Computed values

Within r2SCAN, Cu2Ga4S6IBr in P1, triclinic is found to have an average distance d_avg from I to the 2 nearest atoms of 2.576 Å.